At the SevenNet-0 (machine-learned potential) level, trigonal intermetallic Li5Al4 (#164) shows a volume per atom of 16.1 Å^3/atom.

According to DFT-r2SCAN, a 2D sheet of Zr2S3Se has a calculated E_gap of 1.03 eV.

At the WC level, a neutral vacancy on the P sublattice (site 4 of 6) in monoclinic Al12P9Sb2As (#8) (supercell size: 24 atoms) (remark: doubtful) shows a cell spin magnetic moment of 0.058 μ_B and a highest spin magnetic moment among all atomic sites of 0.006 μ_B.

According to DFT (LDA), ZrFe6Si3Ge3 (P3m1) (remark: not the ground state) has an electronic density of states near the Fermi level (within about 0.4 eV) of 0.980 states/eV per atom, a spin polarization near E_F of -44.07 % and a highest spin magnetic moment among all atomic sites of 1.162 μ_B.